Task: estimate the HSE06 result for the (100) surface of LaAu3Al3 in Pmmn (8.8 Å film).
Answer: computed bandgap energy 0.0 eV

Q: What does PBEsol give for hexagonal AuIr2Lu3Mg3 in No. 189?
A: The computed bandgap energy is 0.0 eV.